Computed values

At the LDA level, a two-dimensional crystal of In2Te3 (two monolayers in the same orientation, tellurium above indium) shows a work function φ of 5.48 eV.

According to LDA, a sheet of VS2 (two layers, parallel, S over V) has a work function φ of 5.75 eV.

At the PBE level, a two-dimensional crystal of GeSb2Te4 (parallel-stacked bilayer, Te on top of Te) (remark: doubtful) shows a work function φ of 4.17 eV.

According to PBE, a two-dimensional crystal of HfSeTe (two monolayers stacked with a 180° twist, tellurium above selenium) (remark: doubtful) has a work function φ of 4.90 eV.

According to rev-vdW-DF2, a two-dimensional crystal of IrO2 (bilayer, 180° twist, O on top of O) has a work function φ of 6.70 eV.

At the r2SCAN level, a sheet of C (two layers, parallel, C over a hollow) (remark: doubtful) shows a work function φ of 4.34 eV.

According to PBEsol, a two-dimensional crystal of ZrSeTe (parallel-stacked bilayer, Se on top of Se) (remark: doubtful) has a work function φ of 4.97 eV.

At the PBEsol level, a two-dimensional crystal of GeBiSbS4 (parallel-stacked bilayer, S on top of S) (remark: doubtful) shows a work function φ of 5.92 eV.